Calculated properties

At the RPBE ΔSCF on r2SCAN+rVV10 geometries level, a Cl atom (in Cl2Ge; bonded to Ge) of reacted GeCl4 (split into Cl2Ge (on O and Ru) and 2 × Cl (on Ru)) on Ru(0001), with a quarter layer of O in hcp hollows (2×2) (coverage 0.99 per nm²) (remark: not checked against measurements; other products may be lower) shows a chemical shift of the chlorine 2p3/2 binding energy relative to chlorine bonded to germanium in GeCl$_4$ vapour, corrected by adding the work function of the adsorbate-free surface of -2.87 eV.
According to r2SCAN ΔSCF on r2SCAN+rVV10 geometries, a Cl atom (in Cl3HOTa; bonded to Ta; Cl-Ta 2.26 Å) of the adsorbed product of the step O-TaCl4* + H2O → O-TaCl3(OH)* + HCl (earlier: TaCl5 binds at O-H and loses Cl as HCl) on (101)-oriented α-cristobalite SiO$_2$ with a single-silanol surface concentration of 4.9 × 10¹⁴ cm⁻² (coverage 0.61 per nm²) (remark: not checked against measurements; the product may have lower forms) has a ΔBE(Cl 2p3/2) relative to the site-averaged value for Cl bonded to Ta in gas-phase TaCl$_5$ of -0.47 eV, an initial-state part of the Cl 2p3/2 shift (relative to Cl bonded to Ta in gaseous TaCl5, the mean over its unlike such atoms) of 0.03 eV and a final-state (screening) part of the Cl 2p3/2 shift (relative to Cl bonded to Ta in gaseous TaCl5, the mean over its unlike such atoms) of -0.50 eV.
According to r2SCAN ΔSCF on r2SCAN+rVV10 geometries, a Cl atom (in Cl3Hf; bonded to Hf; Cl-Hf 2.42 Å) of the adsorbed product of the step O-H* + HfCl4 → O-HfCl3* + HCl on a-Al$_2$O$_3$ (7.2 OH/nm²) (coverage 0.90 per nm²) (remark: not checked against measurements; one small patch, and a learned potential made the glass; the surface is metastable, as it has a lower form; the product may have lower forms) has a Cl 2p3/2 binding energy minus that of Cl bonded to Hf in gaseous HfCl$_4$ of -2.44 eV, an initial-state contribution to the chlorine 2p3/2 chemical shift from chlorine bonded to hafnium in HfCl$_4$ vapour of -1.50 eV and a final-state contribution to the Cl 2p3/2 core-level shift relative to Cl bonded to Hf in gas-phase HfCl$_4$ of -0.94 eV.
According to PBEsol ΔSCF on r2SCAN+rVV10 geometries, a Cl atom (bonded to Ta; Cl-Ta 2.26 Å; one of 2 alike) of intact adsorbed TaCl5 on half-monolayer (2×1) phase of O in triply coordinated sites on Mo(110) (coverage 0.89 per nm²) (remark: not checked against measurements; at best metastable, as a reacted form is lower) has a Cl 2p3/2 CLS w.r.t. Ta-bound Cl in TaCl$_5$(g) (heavy-neighbour distance 2.32 Å, adsorbate-free surface WF added) of -1.49 eV.
According to r2SCAN ΔSCF on r2SCAN+rVV10 geometries, a Cl atom (in Cl4Ta; bonded to Ta; one of 2 alike) of the adsorbed product of the step O-H* + TaCl5 → O-TaCl4* + HCl on hydroxylated monoclinic HfO2(-111), with 2.3 terminal OH and 2.3 bridging OH per nm² (coverage 0.76 per nm²) (remark: not checked against measurements; the product may have lower forms) has a ΔBE(Cl 2p3/2) relative to the site-averaged value for Cl bonded to Ta in gas-phase TaCl$_5$ of -2.34 eV, an initial-state part of the Cl 2p3/2 shift (relative to Cl bonded to Ta in gaseous TaCl5, the mean over its unlike such atoms) of -1.41 eV and a final-state (screening) part of the Cl 2p3/2 shift (relative to Cl bonded to Ta in gaseous TaCl5, the mean over its unlike such atoms) of -0.93 eV.
At the HSE06 ΔSCF on r2SCAN+rVV10 geometries level, a Cl atom (bonded to Si of the surface) of reacted HfCl4 (split into Cl3Hf (on Si) and Cl (on Si)) on bare Si(111), with adatoms and rest atoms (2×2) (coverage 0.65 per nm²) (remark: not checked against measurements; the real surface's full reconstruction is left out; other products may be lower) shows a Cl 2p3/2 binding energy minus that of Cl bonded to Hf in gaseous HfCl$_4$ of -2.30 eV.